Compound	Theory	Remark	Adsorption energy at the step's foot, from the free atom (negative if bound) [eV]
single Ru atom adsorbed at a close-packed step of Cu(100)	r2SCAN+rVV10	this method missed its lab check on metal adatoms; the adatom is metastable, as it's lower once it enters or rearranges the surface	-4.467
lone iridium adatom at an A step on Ir(111) whose edge has copper in every second site	r2SCAN+rVV10	this method missed its lab check on metal adatoms; the added element's arrangement is assumed	-6.871
a single Ru adatom at a B step (with a triangular microfacet), with Cu in every third site of its edge, of Ru(0001)	RPBE	the same calculation in r2SCAN+rVV10 missed its lab check on metal adatoms; functionals disagree on its spin; the added element's arrangement is assumed	-5.154
a single Mo adatom at a close-packed step of Mo(110)	RPBE	the same calculation in r2SCAN+rVV10 missed its lab check on metal adatoms	-5.140